## orthorhombic AlHf2Pt2Sb (#43)
DFT-r2SCAN results
cell parameter a: 8.860 Å
lattice parameter b: 8.866 Å
c: 12.53 Å

## Zr8Al2C3N3 (P-3m1), O substituting for C (site 1 of 2), 1 in 9
DFT-HSE06 results
mean density of states in a window of roughly ±0.4 eV centred on EF: 0.274 states/eV per atom